First-principles data

Task: estimate the DFT (PBEsol) result for a (001)-oriented surface of Cu4Pd4Pt (I4/mmm) (5.6 Å thick film).
Answer: surface energy 1.90 J/m²

Task: estimate the hybrid DFT (HSE06) result for a (0001)-oriented surface of InLa4Zn2 (R-3m) (8.4 Å thick film) (remark: doubtful: it includes the strain energy of another functional's geometry).
Answer: surface energy 0.71 J/m²

Task: estimate the DFT (PBEsol) result for a (110)-oriented surface of LaMg8 (I4/mmm) (20.3 Å thick film).
Answer: surface energy 0.79 J/m²

Task: estimate the HSE12 result for the (100) surface of KNa4I5 (Immm) (6.9 Å film) (remark: doubtful: it includes the strain energy of another functional's geometry).
Answer: surface energy 0.21 J/m²

Task: estimate the DFT (r2SCAN) result for a (100)-oriented surface of Mo5V2 (C2/m) (9.6 Å thick film).
Answer: surface energy 3.41 J/m²

Q: What does hybrid DFT (HSE06) give for a (001)-oriented surface of Al8Ir2V (Immm) (5.5 Å thick film) (remark: doubtful: it includes the strain energy of another functional's geometry)?
A: The surface energy is 2.23 J/m².

Q: What does DFT (PBEsol) give for a (10-10)-oriented surface of GeLiPr (P-62m) (6.2 Å thick film) (remark: doubtful: the cell may not be fully relaxed)?
A: The surface energy is 1.19 J/m².

Task: estimate the DFT (r2SCAN) result for the (010) surface of Pt3Si (C2/m) (7.8 Å film).
Answer: surface energy 1.81 J/m²

Task: estimate the PET-MAD-S 1.6 (machine-learned potential) result for the (100) surface of Nb3Al2 (P4/mbm) (10.4 Å film).
Answer: surface energy 2.61 J/m²

Q: What does rMS-RPBEl give for the (110) surface of In2PSb (I-42d) (6.6 Å film) (remark: doubtful: it includes the strain energy of another functional's geometry)?
A: The surface energy is 0.43 J/m².

Q: What does MS-PBEl give for a (100)-oriented surface of MnSbTi (P4/nmm) (10.2 Å thick film) (remark: doubtful: it includes the strain energy of another functional's geometry)?
A: The surface energy is 1.46 J/m².

Task: estimate the mBEEF result for the (11-20) surface of BaLa2Co (P-3m1) (8.1 Å film) (remark: doubtful: it includes the strain energy of another functional's geometry).
Answer: surface energy 0.59 J/m²